First-principles data

| Crystal | Symmetry | System | Theory | Remark | Result |
|---|---|---|---|---|---|
| Zn3SSe2 | I-4m2 | - | PBEsol+D3(BJ) | - | formation enthalpy -0.7 eV atom⁻¹ |
| AgAuCaSr | F-43m | - | PET-OMat-S (machine-learned potential) | - | G_VRH 13.14 GPa; Young's modulus E in the Hill approximation 35.48 GPa; stiffness matrix element C11 56.84 GPa; stiffness matrix element C12 30.76 GPa; stiffness matrix element C44 13.21 GPa; Voigt-Reuss-Hill Poisson ratio ν_VRH 0.350 |
| In5P4Sb | I-4m2 | -1% biaxial strain in the (001) plane | DFT-PBEsol | - | lowest optical phonon frequency at Γ (imaginary shown as negative) 34.48 1/cm |
| Zn2Ti3Si | P4/mmm | - | SOGGA | - | theoretical electronic band gap 0.0 eV |
| InScN2 | R3m | uniaxial [0001] strain of -0.75% | r²SCANh | - | theoretical Eg (direct) 2.305 eV |
| Ca3SrO4 | P-43m | - | r²SCAN+D4 | - | mean electronic dielectric constant ε∞ 3.120; directionally averaged long-wavelength refractive index 1.766; birefringence (ne − no) 0.000 |
| Ga3BP4 | R3m | - | DFT-PBEsol | - | speed of sound (shear waves, polycrystal) 3.881 km s⁻¹; Debye temperature ΘD from the average sound velocity 489.6 K |
| AlTiSc2 | Fm-3m | - | DFT-r2SCAN | - | magnetic moment per atom 1.0 μ_B/atom |
| Zn5S2Te3 | I-4m2 | - | DFT-HSE06 | - | theoretical Eg (direct) 2.140 eV; harmonic average of the effective mass of holes over crystal directions 0.312 m_0 |
| LaRbKAsSe4 | P2/m | - | DFT-PBEsol | - | electron effective mass 0.26 m_0 |
| Na2CaSiSe4 | I-42m | - | DFT-r2SCAN | - | static relative permittivity 14 |
| TaAs | I41md | +4.5% shear deformation between [001] and [110] | DFT-PBEsol | - | lowest optical phonon frequency at Γ (imaginary shown as negative) 125.6 1/cm |
| PbSr2S3 | P-3m1 | - | DFT-PBEsol | - | theoretical electronic band gap 1.9 eV |
| InAlAsSb | Pmmn | - | WC | - | theoretical electronic band gap 0.0 eV |
| Hg4SSe3 | P-4m2 | - | Stillinger-Weber (force field) | - | volume 27 A^3/atom |
| V3MoW | Cmcm | - | WC | - | theoretical electronic band gap 0.0 eV |
| Al3GaP3Sb | Cm | P = 4 GPa | optB88-vdW | - | theoretical electronic band gap 0.3 eV |
| AuNb7 | P4/mmm | P = 16 GPa | r²SCAN+SOC | - | volume 17 A^3/atom |
| Zn2ScBaGe2 | P-3m1 | - | vdW-DF3-opt2 | - | theoretical electronic band gap 0.0 eV |
| V3Cu | Cmmm | at 10 GPa | DFT-HSE06 | without LO-TO splitting | highest Γ-point phonon frequency 283 1/cm |
| WNi2Al | P63/mmc | - | DFT (LDA) | - | near-Fermi-level density of states (DOS, window half-width ≈ 0.2 eV) 0.741 states/eV per atom |
| In2GaAsBi2 | Imm2 | - | TASK | - | near-Fermi-level density of states (DOS, window half-width ≈ 0.2 eV) 0.026 states/eV per atom |
| Ga2IBr3 | Cm | - | rVV10 | - | harmonic average of the effective mass of holes over crystal directions 0.854 m_0; G_VRH 6.89 GPa; Young's modulus E in the Hill approximation 17.84 GPa; Γ-point frequency of the computational cell's topmost phonon branch 286.6 1/cm; E_mix (ref. GaI2 and GaBr2, both C2/m) 7.518 meV/atom; Voigt-Reuss-Hill Poisson ratio ν_VRH 0.294 |
| MgCd4S4Se | R3m | - | DFT-PBEsol | - | lowest optical phonon frequency at Γ (imaginary shown as negative) 28.22 1/cm |